amorphous Ti61Zr39 oxide / r2SCAN+rVV10 (remark: a learned potential made the glass) / mean Born charge (O): -2.62 e / mean Born charge (Ti): 5.10 e / mean Born charge (Zr): 5.50 e
a-Ge$_{28}$Si$_{10}$As$_{10}$Se$_{52}$ (at.%) / r2SCAN+rVV10 (remark: a learned potential made the glass) / mean Born charge (As): 0.21 e / mean Born charge (Ge): 1.97 e / mean Born charge (Se): -1.57 e / mean Born charge (Si): 2.36 e
a-HfO$_{2}$–TiO$_{2}$–TeO$_{2}$ (18 mol% HfO$_{2}$, 7 mol% TiO$_{2}$, 75 mol% TeO$_{2}$) / r2SCAN+rVV10 (remark: a learned potential made the glass) / mean Born charge (Hf): 5.24 e / mean Born charge (O): -2.24 e / mean Born charge (Te): 4.25 e / mean Born charge (Ti): 5.05 e
a-B$_{2}$O$_{3}$–SiO$_{2}$–Al$_{2}$O$_{3}$ (45.7 mol% B$_{2}$O$_{3}$, 42.5 mol% SiO$_{2}$, 11.8 mol% Al$_{2}$O$_{3}$) / r2SCAN+rVV10 (remark: a learned potential made the glass) / mean Born charge (Al): 2.73 e / mean Born charge (B): 2.22 e / mean Born charge (O): -1.57 e / mean Born charge (Si): 3.24 e